Formula & Symmetry & Method & Result \\
\hline
LiIn(IO3)4 & P-1 & r²SCAN+rVV10 & shortest I–O bond length 1.80 Å; shortest Li–O bond length 2.08 Å; shortest In–O bond length 2.14 Å \\
orthorhombic RbLiO & Pnma, orthorhombic & DFT (r2SCAN) & shortest Li–O bond length 1.88 Å; shortest Rb–O bond length 2.88 Å \\
BaSrCuO3 & C2/m & DFT (r2SCAN) & shortest Cu–O bond length 1.93 Å; shortest Sr–O bond length 2.53 Å; shortest Ba–O bond length 2.63 Å \\
orthorhombic Ca$_{2}$Ru$_{2}$O$_{7}$ & Ima2, orthorhombic & DFT (r2SCAN) & shortest Ru–O bond length 1.89 Å; shortest Ca–O bond length 2.22 Å \\
orthorhombic MgTa$_{2}$O$_{6}$ & Pmn2$_{1}$, orthorhombic & DFT (r2SCAN) & shortest Ta–O bond length 1.93 Å; shortest Mg–O bond length 2.06 Å \\
monoclinic SrTiV$_{2}$O$_{8}$ & C2/m, monoclinic & DFT (r2SCAN) & shortest V–O bond length 1.65 Å; shortest Ti–O bond length 1.92 Å; shortest Sr–O bond length 2.56 Å \\
monoclinic Mn$_{2}$VS$_{6}$ & C2/m, monoclinic & r²SCAN+rVV10 & shortest Mn–S bond length 2.32 Å; shortest V–S bond length 2.37 Å \\
orthorhombic NaCu$_{2}$NbS$_{4}$ & Ama2, orthorhombic & DFT (r2SCAN) & shortest Nb–S bond length 2.27 Å; shortest Cu–S bond length 2.30 Å; shortest Na–S bond length 2.82 Å \\
cubic Sr$_{2}$MnTiO$_{6}$ & Fm-3m, cubic & r²SCAN+U & shortest Mn–O bond length 1.90 Å; shortest Ti–O bond length 1.95 Å; shortest Sr–O bond length 2.72 Å \\
monoclinic VO$_{2}$ & C2/c, monoclinic & r²SCAN+U & shortest V–O bond length 1.66 Å \\
monoclinic Cs$_{4}$Sb$_{2}$O$_{5}$ & Cm, monoclinic & r²SCAN+rVV10 & shortest Sb–O bond length 1.91 Å; shortest Cs–O bond length 2.89 Å \\
monoclinic Y$_{4}$GeTe$_{4}$ & C2/m, monoclinic & r²SCAN+rVV10 & shortest Y–Ge bond length 2.92 Å; shortest Y–Te bond length 3.04 Å \\
tetragonal LaAg$_{2}$BiO$_{2}$Se$_{2}$ & P4mm, tetragonal & DFT (r2SCAN) & shortest Bi–O bond length 2.34 Å; shortest La–O bond length 2.40 Å; shortest Ag–Se bond length 2.74 Å \\
cubic Ir$_{3}$Ge$_{7}$ & Im-3m, cubic & DFT (r2SCAN) & distance between nearest germanium atoms 2.49 Å; shortest Ir–Ge bond length 2.55 Å \\
cubic Y$_{2}$Ni$_{2}$O$_{7}$ & Fd-3m, cubic & r²SCAN+U & shortest Ni–O bond length 1.90 Å; shortest Y–O bond length 2.12 Å \\
triclinic NaLi$_{2}$BP$_{2}$O$_{8}$ & P-1, triclinic & DFT (r2SCAN) & shortest B–O bond length 1.46 Å; shortest P–O bond length 1.50 Å; shortest Li–O bond length 1.87 Å; shortest Na–O bond length 2.34 Å \\
triclinic LaB$_{2}$O$_{4}$Cl & P-1, triclinic & DFT (r2SCAN) & shortest B–O bond length 1.32 Å; shortest La–O bond length 2.41 Å; shortest B–Cl bond length 2.86 Å \\
C8H4N4O2Pb & C2221 & r²SCAN+rVV10 & shortest C–H bond length 1.08 Å; shortest C–O bond length 1.26 Å; distance between nearest nitrogen atoms 1.30 Å; shortest C–N bond length 1.33 Å; distance between nearest carbon atoms 1.39 Å; shortest Pb–O bond length 2.46 Å \\
SmMg2H7 & P41212, No. 92 & DFT (r2SCAN) & shortest Mg–H bond length 1.91 Å; shortest Sm–H bond length 2.27 Å \\
rhombohedral KLuS$_{2}$ & R-3m, rhombohedral & DFT (r2SCAN) & shortest Lu–S bond length 2.71 Å; shortest K–S bond length 3.17 Å \\
orthorhombic BaSrGa$_{4}$O$_{8}$ & Imm2, orthorhombic & DFT (r2SCAN) & shortest Ga–O bond length 1.84 Å; shortest Sr–O bond length 2.53 Å; shortest Ba–O bond length 2.78 Å \\
orthorhombic Ba$_{3}$FeO$_{5}$ & Pnma, orthorhombic & r²SCAN+U & shortest Fe–O bond length 1.77 Å; shortest Ba–O bond length 2.57 Å \\
langasite Ba$_{3}$Fe$_{3}$TaSi$_{2}$O$_{14}$ & - & r²SCAN+U & shortest Si–O bond length 1.60 Å; shortest Fe–O bond length 1.87 Å; shortest Ta–O bond length 1.99 Å; shortest Ba–O bond length 2.68 Å \\
monoclinic Bi$_{2}$P$_{4}$O$_{13}$ & C2/c, monoclinic & DFT (r2SCAN) & shortest P–O bond length 1.49 Å; shortest Bi–O bond length 2.21 Å \\
HgCd2Te2Se & Cmc21 & r²SCAN+rVV10 & shortest Cd–Se bond length 2.64 Å; shortest Hg–Se bond length 2.67 Å; shortest Hg–Te bond length 2.81 Å \\
Mo2C & P-31m & DFT (r2SCAN) & shortest Mo–C bond length 2.10 Å \\
Ba2VS4 & P21/m & r²SCAN+rVV10 & shortest V–S bond length 2.18 Å; shortest Ba–S bond length 3.12 Å \\
monoclinic Na$_{5}$NpO$_{6}$ & C2/m, monoclinic & DFT (r2SCAN) & shortest Np–O bond length 2.00 Å; shortest Na–O bond length 2.33 Å \\
CuMoO4 & P-1 & DFT (r2SCAN) & shortest Mo–O bond length 1.73 Å; shortest Cu–O bond length 1.91 Å \\
tetragonal BiSbOS$_{2}$ & P4/nmm, tetragonal & r²SCAN+rVV10 & shortest Bi–O bond length 2.32 Å; shortest Sb–S bond length 2.40 Å \\
orthorhombic CoFeO(PO$_{4}$) & Pnma, orthorhombic & r²SCAN+U & shortest P–O bond length 1.52 Å; shortest Fe–O bond length 1.89 Å; shortest Co–O bond length 2.06 Å \\
pyr-FeF$_{3}$ & - & r²SCAN+U & shortest Fe–F bond length 1.94 Å \\